Simulation summary

Ba2SrSn2O7 in I4/mmm; DFT-r2SCAN (remark: without LO-TO splitting); highest-frequency Γ mode without LO–TO splitting 746 cm-1